First-principles data

Sc2BiS (R-3m)
functional: RPA@PBEsol
remark: doubtful: it includes the strain energy of another functional's geometry
heat of formation: -1.4 eV atom⁻¹

triclinic Au₄AlGa₃O₈ (P1)
functional: MACE-MPA-0 (machine-learned potential)
remark: doubtful: it relaxed to a cell whose proportions differ from the given one's by over 8%
G_VRH: 27.62 GPa
VRH Young's modulus: 67.47 GPa
VRH Poisson's ratio: 0.221
polycrystalline P-wave velocity: 3.264 km/s
transverse elastic wave velocity in the polycrystal: 1.952 km/s
Θ_D (elastic): 252.7 K

PbI2, sheet, +1% biaxial strain in its plane
functional: HSE06@PBE
ionization potential: 6.9 eV

trigonal TiPt₂Se₃Te₃ (P31m)
functional: HSE06+D3(BJ)
calculated minimum direct band gap: 0.472 eV

trigonal HfNb₃C₂P₂ (P3m1)
functional: vdW-DF3-opt1
heat of formation: -1.0 eV atom⁻¹

monoclinic NbMn₂Te₆ (C2/m), (010) in-plane biaxial strain of -0.8%
functional: r2SCAN+rVV10
net magnetic moment μ: 0.5 μB per atom

triclinic IBrCl₂ (P1̄)
functional: PET-MAD-S 1.6+D3(BJ) (machine-learned potential)
atomic volume: 32 Å³/atom

rhombohedral Sc₄AgNi₂Cd (R3̄m)
functional: BEEF-vdW
atomic volume: 19 Å³/atom

tetragonal Ba₂RuPbS₆ (P4/mmm)
functional: SCAN+rVV10
remark: doubtful: it includes the strain energy of another functional's geometry
heat of formation: -1.0 eV atom⁻¹

Sb4Ta2O11 (P-1), +3% biaxial strain in the (001) plane
functional: DFT (r2SCAN)
harmonic average of the effective mass of holes over crystal directions: 2.177 m0
energy relative to the unstrained structure: 9.714 meV per atom
average in-plane normal stress (+ tensile, − compressive): 3.241 GPa

tetragonal carbon disulphide (P4₂/mnm)
functional: optB88-vdW
C33: 10.69 GPa
C44: 3.53 GPa
VRH Poisson's ratio: 0.382

Li8SnPbO8 (Amm2), on the lattice of Li8SnGeO8
functional: DFT (LDA)
electron effective mass: 0.56 m0

hexagonal Co₄PdCu (P6̄), keeping the Co₄NiCu lattice
functional: HSEsol
net magnetic moment μ: 1.3 μB per atom

monoclinic Hf₂S₂SeTe (Cm)
functional: rev-vdW-DF2
heat of formation: -1.4 eV atom⁻¹

HfSe2 (R-3m)
functional: PET-OMat-S+D3(BJ) (machine-learned potential)
bulk modulus B_0: 28 GPa

ScPS2Se2 (P1)
functional: hybrid DFT (HSE06)
calculated band gap: 1.9 eV